First-principles data

- MgGaAl in Pnma, No. 62, (001) surface plane: r2SCAN E_surf 0.86 J/m²
- Zn2SbN3 in Imm2, (301) surface: r2SCAN+rVV10 E_surf 1.79 J/m²